{"formula": "(11-20) surface of α-AlF3", "case": "reaction Al* + 3 F* + 2 CH4(g) → Al vacancy + AlF(CH3)2(g) + 2 HF(g) at a top Al atom (originally bonded to 5 F), 1.39 nm² surface cell", "xc": "r2SCAN+rVV10", "remark": "this method missed its lab check on which materials etch", "overall reaction energy per removed atom [eV]": 8.08}
{"formula": "fluorinated α-Al2O3(0001) with 10.2 F/nm²", "case": "reaction Al* + 3 F* + SiI4(g) → Al vacancy + AlF2I(g) + SiFI3(g) at a top Al atom (originally bonded to 3 F and 3 O), reconstructed surface, 1.37 nm² cell", "xc": "HSE06-D3(BJ)//r2SCAN+rVV10", "remark": "r2SCAN+rVV10 missed its lab check on which materials etch; the starting site has a lower form; the surface has many rebuilt forms, and lower ones may exist", "overall reaction energy per removed atom [eV]": 4.38}
{"formula": "amorphous HfO2 with 6.7 F per nm²", "case": "reaction Hf* + 4 F* + 3 SiBr4(g) → Hf vacancy + HfFBr3(g) + 3 SiFBr3(g) at a top Hf atom (originally bonded to 5 F and 1 O), 1.19 nm² cell", "xc": "RPBE//r2SCAN+rVV10", "remark": "r2SCAN+rVV10 missed its lab check on which materials etch; one patch of a glass that a learned potential made; the surface is metastable, as it has a lower form", "overall reaction energy per removed atom [eV]": 0.83}